Calculated properties

DFT (r2SCAN) gives CuAlCl4 (P-42c) an averaged Cu self-IFC of 43 N/m, an averaged Al self-IFC of 255 N/m and an averaged Cl self-IFC of 101 N/m.
DFT (r2SCAN) predicts that CuNbS3 (Pnma) has a low-frequency dielectric constant of 26.8.
PBEsol+SOC predicts that SrAuSi3 (I4mm) has a free-carrier plasma frequency of 4.9 eV, an rms electron speed at E_F of 0.83 ×10⁶ m/s, a Fermi-level density of states g(E_F) summed over spin of 0.26 per eV per atom, an electron-phonon coupling parameter λ_ep of 0.43, a transport e-ph coupling strength (λ_tr) of 0.46 and a phonon energy at which the cumulative transport electron-phonon coupling reaches half its total of 18 meV.
DFT (r2SCAN) predicts that Gd6BiO12 (R-3) (calculated at 300 K) (remark: metallic, and in good metals electrons carry most of the heat; the lattice part leaves out scattering by electrons, so may be too high) has an a-axis phonon thermal conductivity κ_ph of 5.3 W/(m K), a κ_L along b of 5.3 W/(m K) and a LTC along the c-axis of 6.0 W/(m K).
PBEsol+SOC gives hcp rhenium a resistivity temperature coefficient α at 300 K of 0.36 % per K, a 77 K resistivity of 2.2 μΩ cm, a ρ_wire (8 nm, 300 K, best of three axes) of 21 μΩ cm, a 300 K current-weighted mean free path of conduction electrons of 6.0 nm, a Drude lifetime τ_D at T = 300 K of 8.3 fs and a κ_el at 300 K from the Wiedemann–Franz relation of 51 W/(m K).
DFT (r2SCAN) gives Ca3C3Se (P1) a highest phonon frequency ω_max of 1735 cm-1, a highest Γ-point LO phonon wavenumber of 1735 cm-1, a ⟨ω_ph⟩ of 360 cm-1, a Debye temperature θ_D from the average phonon frequency of 691 K, a max. phononic bandgap width of 481 cm-1 and a vibrational zero-point energy of 67.0 meV/atom.
DFT (r2SCAN) predicts that BaSr2Ga2Ge2 (Immm) has a superconducting pairing gap of 0.046 meV, a superconducting London penetration depth of 100 nm, a SC coherence length (ξ) of 1500 nm, an electronic specific heat coefficient γ including electron-phonon enhancement of 6.3 mJ/(K² mol of formula units), a Fermi-level density of states g(E_F) summed over spin of 0.27 per eV per atom and a free-carrier plasma frequency of 2.3 eV.
DFT (r2SCAN) gives potassium strontium fluorocarbonate (P-6m2) a low-frequency dielectric constant of 11.2.
r2SCAN+rVV10 gives ZrTe3 (P21/m) a theoretical band gap of 0.00 eV. Experimentally, it has a band gap of 0 eV (monoclinic, a metal, no gap).
HSE06+SOC gives D022 TaAl3 (I4/mmm) an intrinsic carrier concentration n_i at T = 300 K of 3.1e+20 per cm³, an intrinsic carrier concentration n_i at T = 600 K of 3.8e+20 per cm³ and an intrinsic carrier concentration n_i at T = 900 K of 4.6e+20 per cm³.
r2SCAN and r2SCAN+rVV10 predicts that BaSr2As4 (Fdd2) has a low-frequency dielectric constant of 15.9.
r2SCAN+U predicts that double perovskite Ca2CoWO6 has a r.m.s. amplitude of vibration of tungsten parallel to the a axis at 298 K of 0.058 Å, an rms vibrational amplitude of W in the b direction at 298 K of 0.057 Å, a W c-axis RMS displacement at 298 K of 0.057 Å, a r.m.s. amplitude of vibration of oxygen parallel to the a axis at 298 K of 0.082 Å, an rms vibrational amplitude of O in the b direction at 298 K of 0.081 Å and an O c-axis RMS displacement at 298 K of 0.082 Å.